Computed values

Calculations on the etch step (*N)3SiF + CF4(g) → (*N)2SiF2 + *N(CF3) (CF4 breaking the Si-N back bond) on amorphous Si3N4 with 4.3 F and 4.3 NH per nm² (at the Si that starts bonded to F at 1.58, N at 1.73, N at 1.77 and N at 1.80 Å, whose 1.73 Å bond breaks, 1.16 nm² cell) with r²SCAN+rVV10 (remark: a structure isn't fully relaxed; one patch of a glass that a learned potential made; one site of one small amorphous model; the surface is metastable, as it has a lower form) yield a Si-F distance at the transition state (a bond that the reaction forms) of 1.71 Å, a N-C distance at the transition state (a bond that the reaction forms) of 2.69 Å, a scissile F–C bond length in the transition structure of 2.07 Å, a scissile Si–N bond length in the transition structure of 1.95 Å and a lower bound on the imaginary frequency of the transition state of 234 cm⁻¹. Calculations on the etch step (*Si)2(*SiCl)Si• + PF5(g) → (*Si)2(*SiCl)SiF + PF4(g) (the dangling bond taking F from PF5) on Si(100)-(2×1), with one Cl on each dimer atom (1.18 nm² cell) with r²SCAN+rVV10 yield a Si-F distance at the transition state (a bond that the reaction forms) of 2.00 Å, a scissile F–P bond length in the transition structure of 1.81 Å and a lower bound on the imaginary frequency of the transition state of 506 cm⁻¹.